crystal	symmetry	theory	E_form [eV/atom]	measured
ZnSiO3	Cm	SevenNet-l3i5 (machine-learned potential)	-1.96	ZnSiO3 (phase not stated): formation enthalpy -1232 kJ/mol, or -2.554 eV/atom (298 K)